According to RPBE//r2SCAN+rVV10, the reaction OH(surface) + 1/2 Br2(g) → Br(surface) + 1/2 O2(g) + 1/2 H2(g) on hydroxylated monoclinic HfO2(001), with 7.6 bridging OH per nm², after replacing 1.9 OH per nm² by Br (1.05 nm² cell) (remark: not checked against measurements) has a mean reaction energy between zero coverage and this coverage of 1.70 eV.

At the rev-vdW-DF2 level, IrCl3 on CO-precovered Ir(111) (7.8 CO/nm²) (1.03 nm² cell) (remark: this method missed its lab check on clean surfaces; the layer rearranges into a higher form than its reference, and a lower one may exist) shows an E_ad (negative = bound) of -3.39 eV.

At the HSE06 (relaxed in HSE06) level, H_i defect in amorphous In-Sn-Zn oxide, cation ratio In:Sn:Zn = 1:1:1 (150-atom sample no. 2, Fermi level at the conduction band minimum, against ½H2) (remark: a learned potential made the glass; the activation energy is too high, to judge by measurements on In-Ga-Zn oxides) shows a formation energy of the most stable site plus percolation barrier for migration, charge +1 of -0.07 eV.

According to r2SCAN+rVV10, the band of the torsion of CH3 bonded to three Mo (mixed with the rock of CH3 bonded to three Mo; one mode per cell) at the reacting site before the step Me* + H* → CH4 (earlier: CH4 dissociates at a bond to H) on clean Mo(110) (1.1 nm² cell) (remark: such values missed their lab check in r2SCAN+rVV10) has a ν̃_harm of 471 1/cm and a harmonic wavenumber after deuteration (H → D) of 336 1/cm.

At the HSE level, a C_O-C_O pair in beta-gallium sesquioxide (space group No. 12) (charge +1, spin 1/2, on the O site with 3 Ga at a mean 1.91 Å and the O site with 3 Ga at a mean 1.91 Å, about Ci symmetry, nucleus: O with 4 Ga at 1.90 to 2.11 Å, 3.18 Å from the atom with the most spin, mean of 2 alike) shows a Fermi contact hyperfine coupling a_iso of ¹⁷O of -10.5 MHz, a ¹⁷O dipolar hyperfine coupling T (A∥ = a_iso + 2T) of -2.32 MHz, a C_Q(¹⁷O) of -2.60 MHz, a η_Q of 0.53, a N↑ − N↓ in the atom's Voronoi cell of 0.015 electrons and a l = 0 projected spin population in the atom's PAW sphere of 0.001 electrons.

At the r²SCAN level, molybdenum monophosphide (MoP) (space group No. 187) (WC-type structure, in shear on (10-10) along [-12-10], other stresses relaxed) shows an interatomic distance of the most elongated Mo-P neighbor pair at 17.5% applied shear strain of 2.507 Å, an interatomic distance of the most elongated Mo-P neighbor pair at 21% applied shear strain of 2.517 Å, an interatomic distance of the most elongated Mo-P neighbor pair at 22.8% applied shear strain of 2.522 Å and an interatomic distance of the most elongated Mo-P neighbor pair at 24.5% applied shear strain of 2.526 Å.

According to r2SCAN+rVV10, the band of the antisymmetric Ge-H stretch of GeH3 bonded to Ge (2 modes per cell) at the reacting site after the step GeH4(g) → GeH3* + H* (at the two atoms of one dimer (bare Ge and bare Ge)) on bare Ge(001)-2×1 (2.6 nm² cell) (remark: the product may have lower forms) has a harmonic band position averaged over modes with intensities as weights of 2138 1/cm, a ν_anh (Morse estimate) of 2060 1/cm and a harmonic wavenumber after deuteration (H → D) of 1524 1/cm.

At the r²SCAN level, diffusion of the pair of substitutional Al and a vacancy on Ta sites along the (10-11) twin boundary in WC-type TaN (remark: not checked against measurements; not relaxed in its magnetic state) shows a lowest-direction migration energy relative to bulk of -0.65 eV and a migration barrier in the easiest direction minus the bulk's, plus the segregation energy of -2.47 eV.

At the HSE06 on r2SCAN geometries level, a Ga atom (bonded to 5 O; 2.84 Å from the defect) at interstitial H (charge -1; as a hydroxyl; nearest metals Ga at 2.5 Å, Ga at 2.8 Å, Ga at 2.8 Å, Ga at 2.8 Å and Zn at 3.2 Å) in amorphous oxide of Ga and Zn in the atomic ratio 5:1 (remark: such values missed their lab check; a learned potential made the glass; metals trap two of the electrons) shows a ⁷¹Ga C_Q of 7.4 MHz.

According to optB88-vdW//rev-vdW-DF2, an adlayer of CH2CHCH2 on Al-terminated Ni2Al3(10-11) (1.21 nm² cell) (remark: not checked against measurements) has an E_form per adsorbate (mean, 6.6 nm⁻², reference states CH4(g), H2(g)) of 2.76 eV and an E_form per adsorbate (mean, 7.4 nm⁻², reference states CH4(g), H2(g)) of 2.92 eV.

At the LAK on r2SCAN geometries level, an O atom (bonded to 3 In and 1 Zn; 2.83 Å from the defect) at interstitial H (charge -1; as H on metal; nearest metals Zn at 1.6 Å, Zn at 2.4 Å, In at 2.7 Å, In at 3.3 Å and In at 3.4 Å) in amorphous oxide of In and Zn in the atomic ratio 2:1 (remark: such values missed their lab check; a learned potential made the glass; usually not the lowest form at this charge) shows a ¹⁷O NMR quadrupolar coupling parameter C_Q of 3.29 MHz.

At the r²SCAN level, an O atom (neighbours Ga at 1.83 Å (which has 3 O), Ga at 1.91 Å (5 O), Zn at 1.98 Å (4 O); 2.83 Å from the defect) at an O vacancy (charge +1; the missing O was bonded to 3 Ga and 1 Zn; nearest metals Ga at 1.7 Å, Ga at 1.9 Å, Ga at 2.3 Å, Zn at 2.4 Å and Ga at 3.1 Å) in amorphous oxide of Ga and Zn in the atomic ratio 1:2 (remark: a learned potential made the glass; this form is never the stable one in HSE06) shows a site-projected s spin magnetisation (PAW sphere) of 0.005 electrons and a n_p↑ − n_p↓ within the atomic PAW sphere of 0.048 electrons.

At the GGA-PBEsol level, layered hexagonal ZnS doped with 4.17 cat% Mg, held flat (stress-free, one quasi-random Zn46Mg2S48 cell) (remark: not checked against measurements) shows a lattice constant a of 3.956 Å and a lattice constant c of 5.685 Å.

According to r2SCAN+rVV10 on rescaled rev-vdW-DF2 geometries, the Mo_Ni defect 4.3 Å beneath the Al-terminated (100) surface of NiAl (remark: the same calculation in rev-vdW-DF2 missed its lab check on pure metals; the clean slab may be magnetic) has a ΔE for host + Mo(s) → host with Mo replacing one Ni + Ni(s, ferromagnetic) of 2.06 eV.

At the harmonic transition-state theory on r2SCAN+rVV10//rev-vdW-DF2 level, the bond scission of adsorbed CCHCH2CHCCH2CH2CO that gives CCHCH2CHCCHCH2CO* and H* on platinum (111) (remark: the same calculation in rev-vdW-DF2 missed its lab check on barriers) shows a log10 k_f(200 °C) in s⁻¹ of 4.4, a log10 k_f(300 °C) in s⁻¹ of 6.0, a log10 k_f(400 °C) in s⁻¹ of 7.1 and a base-10 logarithm of the per-site reverse rate constant in s⁻¹ at 300 °C and unit coverages of 3.4.

At the HSE06 on r2SCAN geometries level, a Ga atom (bonded to 4 O at 1.82 to 1.87 Å) in amorphous mixed oxide of indium, gallium and zinc in the atomic proportions 1:1:2 (defect-free, quenched sample 7) (remark: such values missed their lab check; a learned potential made the glass) shows a ⁷¹Ga C_Q of -7.3 MHz.